Calculated properties

IrMg<sub>3</sub> (P6<sub>3</sub>/mmc, hexagonal), +4.5% (0001) biaxial strain by DFT (PBEsol) → strain along the (0001) plane normal -1.657 %